{"formula": "gaseous IrMe(CO)", "case": "name: carbonyl(methyl)iridium", "xc": "ωB97M-V//ωB97X-D3(BJ)", "Ir(5d) character of the hole left by vertical ionisation [%]": 72, "Ir(6s) character of the hole left by vertical ionisation [%]": 24, "root-mean-square radius of the orbital emptied on vertical ionisation [Å]": 1.3}
{"formula": "gaseous IrF3Cl", "case": "name: chlorotrifluoroiridium", "xc": "ωB97M-V//ωB97X-D3(BJ)", "Ir(5d) character of the hole left by vertical ionisation [%]": 75, "Ir(6s) character of the hole left by vertical ionisation [%]": 18, "F(2p) character of the hole left by vertical ionisation [%]": 5, "root-mean-square radius of the orbital emptied on vertical ionisation [Å]": 1.2}
{"formula": "gaseous Ir(CO)2", "case": "name: dicarbonyliridium", "xc": "ωB97M-V//ωB97X-D3(BJ)", "Ir(5d) character of the hole left by vertical ionisation [%]": 50, "Ir(6s) character of the hole left by vertical ionisation [%]": 46, "root-mean-square radius of the orbital emptied on vertical ionisation [Å]": 1.5}